HfGe2TiO8 [C2/m], +2% biaxial strain in the (010) plane, other dimensions held; DFT-r2SCAN; electron effective mass: 0.51 m_e